Relaxed structures from a DFT study of Te on P's site at the In core of the 30° Shockley partial in InP (F-43m)

They can include metastable forms and reference structures, such as a clean host or a free molecule. Learned potentials proposed many of the starting structures, and made any amorphous part.

The defect in the perfect supercell (In288P287Te, charge -1), relaxed in r2SCAN:
576
Lattice="21.7031 -20.4618 0 21.7031 20.4618 0 0 0 16.707" pbc="T T T"
P 21.707 -17.899 0.001
In 24.119 -17.049 0.001
P 16.88 -14.486 0.001
P 24.114 -14.492 0.001
In 19.293 -13.636 0.001
In 26.525 -13.643 0.001
P 12.057 -11.079 0
P 19.29 -11.08 0.001
P 26.521 -11.084 0.001
In 14.468 -10.227 0
In 21.701 -10.229 0.001
In 28.93 -10.237 0.004
P 14.468 -7.671 0
P 21.7 -7.672 0
P 28.93 -7.676 0.002
In 9.647 -6.818 0
In 16.879 -6.819 0
In 24.11 -6.82 0.001
In 31.34 -6.836 0.02
P 9.648 -4.261 0
P 16.878 -4.263 0
P 24.107 -4.263 0
P 31.29 -4.27 0.018
P 38.632 -4.271 0.039
In 4.831 -3.408 0
In 12.059 -3.41 0
In 19.288 -3.411 0
In 26.513 -3.406 0
P 4.826 -0.851 0.001
P 12.058 -0.853 0
P 19.291 -0.854 0
P 26.52 -0.85 0.001
P 33.749 -0.794 0.018
P 41.005 -0.847 0.002
In 0.013 0.007 0.002
In 7.238 0 0.001
In 14.469 -0.003 0
In 21.7 0 0
In 28.924 0.011 0.009
In 36.184 0.015 0.02
P 7.235 2.557 0.001
P 14.47 2.555 0
P 21.703 2.558 0
P 28.934 2.565 0.001
P 36.173 2.567 0.001
In 9.647 3.405 0.001
In 16.882 3.403 0
In 24.112 3.412 0.001
In 31.342 3.423 0
In 38.587 3.421 0.004
P 9.645 5.963 0.001
P 16.884 5.961 0.001
P 24.115 5.969 0
P 31.347 5.977 0
In 12.057 6.807 0.002
In 19.294 6.815 0.001
In 26.525 6.824 0
In 33.76 6.827 0
P 12.057 9.368 0.002
P 19.296 9.374 0.001
P 26.527 9.381 0
In 14.482 10.181 0.02
In 21.708 10.229 0
In 28.938 10.236 0
P 14.494 12.746 0.039
P 21.71 12.787 0.001
P 28.939 12.792 0
In 24.122 13.643 0.001
P 24.122 16.2 0.001
In 19.344 17.058 0.02
In 33.617 -3.308 0.24
In 20.502 -17.046 2.09
P 20.497 -14.49 2.089
P 27.731 -14.494 2.089
In 15.675 -13.634 2.09
In 22.909 -13.64 2.09
P 15.674 -11.078 2.089
P 22.905 -11.083 2.089
P 30.14 -11.087 2.09
In 10.852 -10.227 2.088
In 18.085 -10.228 2.089
In 25.315 -10.233 2.09
P 10.852 -7.67 2.088
P 18.084 -7.671 2.089
P 25.314 -7.675 2.089
P 32.548 -7.683 2.098
In 13.263 -6.819 2.089
In 20.495 -6.82 2.089
In 27.722 -6.824 2.093
In 34.952 -6.837 2.102
P 6.033 -4.261 2.089
P 13.263 -4.262 2.088
P 20.493 -4.263 2.088
P 27.702 -4.266 2.096
P 34.98 -4.272 2.138
In 8.444 -3.409 2.089
In 15.673 -3.411 2.088
In 22.902 -3.409 2.089
In 30.097 -3.403 2.117
In 37.389 -3.389 2.102
P 8.442 -0.852 2.089
P 15.675 -0.853 2.089
P 22.905 -0.852 2.089
P 1.213 -0.85 2.09
P 30.136 -0.846 2.094
P 37.386 -0.841 2.099
In 3.625 0.003 2.09
In 10.854 -0.002 2.089
In 18.085 -0.003 2.088
In 25.313 0.003 2.09
In 32.534 0.043 2.116
In 39.804 0.01 2.092
P 3.62 2.56 2.09
P 10.852 2.555 2.09
P 18.087 2.555 2.089
P 25.318 2.56 2.089
P 32.548 2.589 2.096
P 39.791 2.564 2.09
In 6.031 3.41 2.089
In 13.264 3.403 2.09
In 20.497 3.408 2.089
In 27.727 3.417 2.09
In 34.967 3.423 2.092
P 13.265 5.962 2.09
P 20.5 5.966 2.089
P 27.731 5.973 2.088
P 34.966 5.977 2.089
In 8.439 6.815 2.09
In 15.68 6.799 2.094
In 22.91 6.821 2.088
In 30.14 6.829 2.088
P 15.688 9.357 2.105
P 22.912 9.378 2.089
P 30.143 9.384 2.088
In 10.849 10.215 2.092
In 18.095 10.223 2.091
In 25.323 10.233 2.088
P 18.094 12.785 2.092
P 25.324 12.79 2.089
In 20.509 13.637 2.091
In 27.735 13.645 2.089
P 20.523 16.196 2.105
In 22.932 17.056 2.094
P 21.705 -17.902 4.177
In 24.117 -17.05 4.178
P 16.88 -14.49 4.177
P 24.114 -14.492 4.177
In 19.292 -13.638 4.178
In 26.526 -13.642 4.178
P 12.057 -11.078 4.177
P 19.29 -11.082 4.178
P 26.524 -11.084 4.178
In 14.468 -10.227 4.178
In 21.7 -10.23 4.178
In 28.934 -10.234 4.179
P 14.468 -7.67 4.177
P 21.699 -7.673 4.177
P 28.932 -7.674 4.179
In 9.648 -6.818 4.177
In 16.879 -6.819 4.177
In 24.108 -6.821 4.178
In 31.339 -6.82 4.185
P 9.649 -4.261 4.176
P 16.878 -4.263 4.177
P 24.101 -4.263 4.18
P 31.342 -4.261 4.18
P 38.591 -4.264 4.179
In 4.833 -3.408 4.179
In 12.059 -3.41 4.177
In 19.287 -3.411 4.176
In 26.505 -3.406 4.186
In 33.75 -3.402 4.21
P 4.827 -0.851 4.178
P 12.059 -0.853 4.177
P 19.29 -0.854 4.176
P 41 -0.85 4.179
P 26.519 -0.849 4.179
P 33.757 -0.845 4.18
In 0.008 0.004 4.178
In 7.239 0.001 4.178
In 14.47 -0.003 4.177
In 21.699 0 4.177
In 28.926 0.009 4.182
In 36.169 0.011 4.186
P 7.236 2.558 4.178
P 14.471 2.555 4.178
P 21.703 2.557 4.177
P 28.933 2.565 4.179
P 36.171 2.565 4.179
In 9.648 3.408 4.178
In 16.883 3.401 4.179
In 24.112 3.413 4.176
In 31.339 3.43 4.186
In 38.585 3.417 4.178
P 9.647 5.967 4.178
P 16.886 5.959 4.182
P 24.115 5.969 4.176
P 31.345 5.983 4.179
In 12.058 6.813 4.178
In 19.296 6.816 4.178
In 26.525 6.825 4.177
In 33.759 6.829 4.178
P 12.059 9.374 4.179
P 19.298 9.375 4.179
P 26.528 9.381 4.176
In 14.47 10.221 4.181
In 21.709 10.228 4.178
In 28.938 10.237 4.176
P 14.474 12.783 4.179
P 21.709 12.786 4.179
P 28.939 12.793 4.176
In 16.885 13.639 4.178
In 24.121 13.642 4.178
P 24.127 16.199 4.182
In 19.302 17.055 4.181
In 20.501 -17.048 6.266
P 20.497 -14.491 6.266
P 27.732 -14.494 6.266
In 15.674 -13.636 6.266
In 22.909 -13.64 6.266
P 15.673 -11.08 6.266
P 22.907 -11.083 6.266
P 30.142 -11.085 6.266
In 10.852 -10.225 6.266
In 18.084 -10.229 6.266
In 25.317 -10.232 6.266
P 10.852 -7.669 6.266
P 18.083 -7.672 6.266
P 25.315 -7.674 6.266
P 32.554 -7.676 6.266
In 13.263 -6.818 6.266
In 20.493 -6.821 6.266
In 27.723 -6.82 6.266
In 34.965 -6.829 6.265
P 6.037 -4.261 6.265
P 13.263 -4.262 6.266
P 20.488 -4.264 6.266
P 27.723 -4.262 6.266
P 34.977 -4.27 6.265
In 8.447 -3.408 6.266
In 15.674 -3.411 6.266
In 22.895 -3.409 6.266
In 30.129 -3.405 6.266
In 37.387 -3.405 6.265
P 1.211 -0.851 6.265
P 8.443 -0.851 6.266
P 15.675 -0.854 6.266
P 22.904 -0.852 6.266
P 30.138 -0.848 6.266
P 37.381 -0.849 6.265
In 3.623 0.002 6.266
In 10.854 -0.001 6.266
In 18.086 -0.005 6.266
In 25.312 0.005 6.266
In 32.546 0.013 6.266
In 39.794 0.007 6.265
P 3.619 2.559 6.266
P 10.854 2.557 6.266
P 18.089 2.551 6.266
P 25.316 2.561 6.266
P 32.551 2.568 6.266
P 39.791 2.562 6.265
In 6.031 3.41 6.266
In 13.265 3.406 6.266
In 20.498 3.408 6.266
In 27.725 3.418 6.266
In 34.963 3.421 6.266
P 13.266 5.964 6.265
P 20.501 5.966 6.265
P 27.73 5.974 6.266
P 34.965 5.975 6.266
In 8.44 6.817 6.266
In 15.677 6.813 6.265
In 22.911 6.82 6.265
In 30.138 6.835 6.266
P 15.68 9.373 6.265
P 22.914 9.377 6.265
P 30.142 9.389 6.265
In 10.849 10.225 6.266
In 18.091 10.227 6.265
In 25.324 10.232 6.265
P 18.09 12.787 6.265
P 25.325 12.789 6.265
In 20.503 13.64 6.265
In 27.736 13.644 6.266
P 20.505 16.198 6.265
In 22.918 17.054 6.265
In 31.339 -6.82 8.346
In 26.505 -3.406 8.346
In 33.75 -3.402 8.32
In 28.926 0.009 8.35
In 36.169 0.011 8.345
In 31.339 3.43 8.346
P 16.886 5.959 8.349
In 14.47 10.221 8.35
P 24.127 16.199 8.349
In 19.302 17.055 8.35
P 21.705 -17.902 8.354
In 24.117 -17.05 8.353
P 16.88 -14.49 8.354
P 24.114 -14.492 8.354
In 19.292 -13.638 8.353
In 26.526 -13.642 8.353
P 12.057 -11.078 8.354
P 19.29 -11.082 8.354
P 26.524 -11.084 8.354
In 14.468 -10.227 8.354
In 21.7 -10.23 8.353
In 28.934 -10.234 8.353
P 14.468 -7.67 8.354
P 21.699 -7.673 8.354
P 28.932 -7.674 8.352
In 9.648 -6.818 8.354
In 16.879 -6.819 8.354
In 24.108 -6.821 8.353
P 9.649 -4.261 8.354
P 16.877 -4.263 8.354
P 24.101 -4.263 8.352
P 31.342 -4.261 8.351
P 38.591 -4.264 8.352
In 4.834 -3.408 8.352
In 12.059 -3.41 8.354
In 19.287 -3.411 8.355
P 4.827 -0.851 8.353
P 12.059 -0.853 8.354
P 19.29 -0.854 8.355
P 41 -0.85 8.352
P 26.519 -0.849 8.352
P 33.757 -0.845 8.351
In 0.008 0.004 8.353
In 7.239 0.001 8.354
In 14.47 -0.003 8.354
In 21.699 0 8.354
P 7.236 2.558 8.354
P 14.471 2.555 8.353
P 21.703 2.557 8.354
P 28.933 2.565 8.352
P 36.172 2.565 8.352
In 9.648 3.408 8.353
In 16.883 3.401 8.352
In 24.112 3.413 8.355
In 38.585 3.417 8.352
P 9.647 5.967 8.354
P 24.115 5.969 8.354
P 31.345 5.983 8.352
In 12.058 6.813 8.353
In 19.296 6.816 8.353
In 26.525 6.825 8.354
In 33.759 6.829 8.353
P 12.059 9.374 8.352
P 19.298 9.375 8.351
P 26.528 9.381 8.354
In 21.709 10.228 8.352
In 28.938 10.237 8.355
P 14.474 12.783 8.352
P 21.709 12.786 8.351
P 28.939 12.793 8.354
In 16.885 13.639 8.352
In 24.121 13.642 8.353
In 20.502 -17.046 10.441
P 20.497 -14.49 10.442
P 27.731 -14.494 10.442
In 15.675 -13.634 10.441
In 22.909 -13.64 10.442
P 15.674 -11.078 10.442
P 22.905 -11.083 10.442
P 30.14 -11.087 10.441
In 10.852 -10.227 10.443
In 18.085 -10.228 10.442
In 25.315 -10.233 10.441
P 10.852 -7.67 10.443
P 18.084 -7.671 10.442
P 25.313 -7.675 10.442
P 32.548 -7.683 10.433
In 13.263 -6.819 10.442
In 20.494 -6.82 10.442
In 27.722 -6.824 10.439
In 34.953 -6.837 10.429
P 6.033 -4.261 10.442
P 13.263 -4.262 10.443
P 20.493 -4.263 10.443
P 27.702 -4.266 10.435
P 34.98 -4.272 10.393
In 8.444 -3.409 10.442
In 15.673 -3.411 10.443
In 22.902 -3.409 10.443
In 30.097 -3.403 10.415
In 37.389 -3.389 10.429
P 8.442 -0.852 10.442
P 15.675 -0.853 10.442
P 22.905 -0.852 10.442
P 1.213 -0.85 10.44
P 30.136 -0.846 10.438
P 37.386 -0.841 10.432
In 3.625 0.003 10.441
In 10.854 -0.002 10.442
In 18.085 -0.003 10.443
In 25.313 0.003 10.441
In 32.534 0.043 10.415
In 39.804 0.01 10.439
P 3.62 2.56 10.441
P 10.852 2.555 10.441
P 18.087 2.555 10.442
P 25.318 2.56 10.442
P 32.548 2.589 10.435
P 39.792 2.564 10.441
In 6.031 3.41 10.442
In 13.264 3.403 10.441
In 20.497 3.408 10.442
In 27.727 3.417 10.441
In 34.967 3.423 10.439
P 13.265 5.962 10.44
P 20.5 5.966 10.442
P 27.731 5.973 10.442
P 34.966 5.977 10.442
In 8.439 6.815 10.441
In 15.68 6.799 10.436
In 22.91 6.821 10.442
In 30.14 6.829 10.443
P 15.688 9.357 10.425
P 22.912 9.378 10.442
P 30.143 9.384 10.443
In 10.849 10.215 10.439
In 18.095 10.223 10.439
In 25.323 10.233 10.442
P 18.094 12.785 10.438
P 25.324 12.79 10.441
In 20.509 13.637 10.439
In 27.735 13.645 10.442
P 20.523 16.196 10.425
In 22.932 17.055 10.436
In 33.616 -3.308 12.29
P 21.707 -17.899 12.53
In 24.12 -17.049 12.53
P 16.88 -14.486 12.53
P 24.114 -14.492 12.53
In 19.293 -13.636 12.53
In 26.525 -13.643 12.53
P 12.057 -11.079 12.531
P 19.29 -11.08 12.53
P 26.521 -11.084 12.53
In 14.468 -10.227 12.531
In 21.701 -10.229 12.53
In 28.93 -10.237 12.527
P 14.468 -7.671 12.531
P 21.7 -7.672 12.531
P 28.93 -7.676 12.53
In 9.647 -6.818 12.531
In 16.879 -6.819 12.531
In 24.11 -6.82 12.531
In 31.34 -6.836 12.511
P 9.648 -4.261 12.531
P 16.878 -4.263 12.531
P 24.107 -4.263 12.531
P 31.29 -4.271 12.513
P 38.632 -4.271 12.491
In 4.831 -3.408 12.531
In 12.059 -3.41 12.531
In 19.288 -3.411 12.531
In 26.513 -3.406 12.531
P 4.826 -0.851 12.53
P 12.058 -0.853 12.531
P 19.291 -0.854 12.531
P 26.52 -0.85 12.53
P 33.749 -0.794 12.513
P 41.005 -0.847 12.529
In 0.013 0.007 12.529
In 7.238 0 12.53
In 14.469 -0.003 12.531
In 21.7 0 12.531
In 28.924 0.01 12.523
In 36.184 0.015 12.511
P 7.235 2.557 12.53
P 14.47 2.555 12.53
P 21.703 2.558 12.531
P 28.934 2.565 12.53
P 36.173 2.567 12.53
In 9.647 3.405 12.53
In 16.882 3.403 12.531
In 24.112 3.412 12.53
In 31.342 3.423 12.531
In 38.587 3.422 12.527
P 9.645 5.963 12.53
P 16.884 5.961 12.53
P 24.115 5.969 12.531
P 31.347 5.977 12.531
In 12.057 6.807 12.529
In 19.295 6.815 12.53
In 26.525 6.824 12.531
In 33.76 6.827 12.531
P 12.057 9.368 12.529
P 19.297 9.374 12.529
P 26.527 9.381 12.531
In 14.482 10.181 12.511
In 21.708 10.229 12.53
In 28.938 10.236 12.531
P 14.494 12.746 12.492
P 21.71 12.787 12.529
P 28.939 12.792 12.531
In 16.904 13.625 12.535
In 24.122 13.643 12.53
P 24.122 16.2 12.53
In 19.344 17.058 12.511
In 20.513 -17.036 14.619
P 20.501 -14.482 14.619
P 27.725 -14.5 14.619
In 15.675 -13.635 14.619
In 22.913 -13.635 14.619
P 15.673 -11.08 14.619
P 22.908 -11.079 14.619
P 30.122 -11.103 14.619
In 10.852 -10.227 14.619
In 18.085 -10.228 14.619
In 25.318 -10.23 14.619
P 10.852 -7.67 14.619
P 18.084 -7.672 14.619
P 25.317 -7.672 14.619
P 32.509 -7.714 14.619
In 34.967 -7.123 14.619
In 13.263 -6.819 14.619
In 20.494 -6.82 14.619
In 27.726 -6.821 14.619
P 6.033 -4.261 14.619
P 13.263 -4.262 14.619
P 20.493 -4.263 14.619
P 27.722 -4.262 14.619
Te 34.969 -4.264 14.618
In 8.444 -3.409 14.619
In 15.674 -3.411 14.619
In 22.901 -3.409 14.619
In 30.12 -3.389 14.619
In 37.665 -3.309 14.619
P 1.211 -0.851 14.619
P 8.442 -0.852 14.619
P 15.675 -0.853 14.619
P 22.906 -0.852 14.619
P 30.128 -0.84 14.619
P 37.401 -0.795 14.619
In 3.623 0.001 14.619
In 10.853 -0.002 14.619
In 18.085 -0.003 14.619
In 25.314 0.004 14.619
In 32.529 0.016 14.619
In 39.827 0.041 14.619
P 3.617 2.558 14.619
P 10.852 2.556 14.619
P 18.087 2.554 14.619
P 25.318 2.56 14.619
P 32.553 2.569 14.619
P 39.8 2.587 14.619
In 6.029 3.405 14.619
In 13.264 3.404 14.619
In 20.497 3.409 14.619
In 27.727 3.416 14.619
In 34.966 3.419 14.619
P 13.264 5.963 14.619
P 20.499 5.967 14.619
P 27.731 5.972 14.619
P 34.966 5.974 14.619
In 8.433 6.802 14.619
In 15.678 6.806 14.619
In 22.91 6.82 14.619
In 30.14 6.829 14.619
P 15.679 9.367 14.619
P 22.912 9.378 14.619
P 30.143 9.385 14.619
In 10.828 10.182 14.619
In 18.092 10.215 14.619
In 25.323 10.233 14.619
P 18.102 12.778 14.619
P 25.323 12.79 14.619
In 20.515 13.641 14.619
In 27.735 13.644 14.619
P 20.51 16.2 14.619
In 22.924 17.055 14.619
In 16.904 13.625 16.703
